First-principles data

At the r²SCAN+U level, NiSnF4 in P-1 shows a dNN(Ni–F) of 1.99 Å and a dNN(Sn–F) of 2.10 Å.

At the r2SCAN level, LuBiO4 in P2/c shows a dNN(Bi–O) of 2.04 Å and a dNN(Lu–O) of 2.29 Å.

At the r²SCAN+rVV10 level, MgCd4Se5 in I-4 shows a dNN(Mg–Se) of 2.56 Å and a dNN(Cd–Se) of 2.64 Å.

At the r²SCAN+rVV10 level, Sr2CaP2 in Cmc21 shows a dNN(Ca–P) of 2.76 Å and a dNN(Sr–P) of 3.04 Å.